Simulation summary

Compound; Symmetry; Theory; Theoretical energy gap within Hubbard-I (either gapless or with a 4f level as a gap edge) [eV]
TmIn2Sn; P4/mmm; PBEsol with Hubbard-I f levels; 0.0
SmGaSb2 (samarium gallium antimonide); No. 20; PBEsol with Hubbard-I f levels; 0.0